Computed values

DD-PBE0 on HSE06 geometries gives silver incorporated on the magnesium sublattice in magnesium oxide (space group Fm$\bar{3}$m) (charge +2, spin 1/2, about D4h symmetry, nucleus: Mg with 6 O at 2.04 to 2.11 Å, 4.28 Å from the atom with the most spin, mean of 2 alike) a ²⁵Mg NQCC of 0.57 MHz and a Voronoi spin population of the atom of 0.008 electrons.